Simulation summary

At the HSE06+SOC level, electron carriers in monoclinic distrontium diborate (Sr₂B₂O₅) [P2₁/c, #14] shows a Seebeck coefficient at 600 K (doping 1e+18 per cm³) of -495 μV/K, a Seebeck coefficient at 600 K (doping 1e+19 per cm³) of -299 μV/K and a Seebeck coefficient at 600 K (doping 1e+20 per cm³) of -126 μV/K.
According to r²SCAN, HgCd3Te4 [P-4m2] has a Frohlich mass (hole) of 0.42 m_e and a Frohlich mass (electron) of 0.063 m_e.